First-principles data

Q: What does HSE06 on r2SCAN geometries give for AlAs (F-43m) (in uniaxial strain normal to (100), lateral lattice held) (remark: not checked against measurements)?
A: The theoretical strength in uniaxial strain estimated at the r2SCAN peak-stress strain is 26.6 GPa.